DFT results

With rev-vdW-DF2, we obtain for ZrPtSe₃Te (Cm) a volume of 24.6 Å³/atom.
Calculations on the (110) surface of Pd4NiAl5 (P4/mmm) (6.3 Å film) with r2SCAN+rVV10 yield a surface energy of 1.64 J/m2.
With r2SCAN+SOC, we obtain for the (001) surface plane of ZrRuIn (Cmcm) (thickness t = 11.0 Å) (remark: doubtful: it includes the strain energy of another functional's geometry) a surface energy of 1.67 J/m2.
Calculations on Ti₅Al (Cmmm) with vdW-DF2 yield a volume of 17.5 Å³/atom.
Calculations on the (110) surface plane of NbV₄Fe₅ (P4/mmm) (thickness t = 4.0 Å) with r2SCAN (remark: doubtful) yield a density of states within about 0.2 eV of the Fermi level of 0.788 states/eV per atom, a spin polarisation near the Fermi level of -17.39 % and a largest spin moment on one atom of 2.664 μB.
With r2SCAN, we obtain for RuNi5Cu2 (Immm) a volume of 11.3 Å³/atom.
Calculations on the (100) surface of BeCd2SeTe2 (I-4m2) (10.6 Å film) with r2SCAN+D3(BJ) yield an electron affinity of 3.66 eV.
With HSE06, we obtain for the (100) surface plane of Fe₂PdAl₂B₂ (Cmmm) (thickness t = 5.8 Å) a density of states within about 0.2 eV of the Fermi level of 0.239 states/eV per atom, a spin polarisation near the Fermi level of -7.04 % and a largest spin moment on one atom of 2.613 μB.